Computed values

crystal & case & functional & remark & Bader charge of the reacting O atom at the transition state [e] & Bader charge of the reacting Mo atom at the transition state [e] & Bader charge of the reacting C atom at the transition state [e] \\
\hline
amorphous SiO2 surface with an OH density of 4.1 nm⁻² & reaction Mo(CO)6 → Mo(CO)5* + CO at a full inhibitor layer of 1,2,4-triazole (bound by triazole + OH* → C2H2N3* + H2O; 3.4 per nm²), less one molecule per cell,, 1.45 nm² cell & r2SCAN+rVV10 & one patch of a glass that a learned potential made; the slab has a lower form & -1.68 & 1.40 & 1.20 \\